DFT results

Task: estimate the DFT (PBEsol) result for Zr4TiSn3O16 in No. 25.
Answer: ΔE_f -2.75 eV per atom

Task: estimate the r²SCAN+D3(BJ) result for a two-dimensional crystal of Sb4S2SeTe3 in No. 8 (layer number N = 1).
Answer: ΔE_f -0.13 eV per atom

Q: What does PET-MAD-S 1.6 (machine-learned potential) give for Pb4Cd2Te5Se in No. 12?
A: The ΔE_f is -0.50 eV per atom.

Task: estimate the mBEEF result for InAlTe3 in No. 14 (remark: doubtful: it includes the strain energy of another functional's geometry).
Answer: ΔE_f -0.45 eV per atom